DFT results

Q: What does transition-state theory on ωB97M-V//r²SCAN+rVV10 give for Mo(CO)6 adsorbed on a full inhibitor layer of trimethoxy(propyl)silane (bound by Si(nPr)(OMe)3 + H* → SiC5H13O2* + CH4O; 2.8 per nm²) on amorphous SiO2 with 4.1 OH/nm² (1.45 nm² supercell, gas pressure 10 Pa) (remark: not checked against measurements; one patch of a glass that a learned potential made; the slab has a lower form; with estimated vibrations)?
A: The log10 of the equilibrium fractional coverage by the intact molecule, ignoring reactions (250 °C) is -8.7.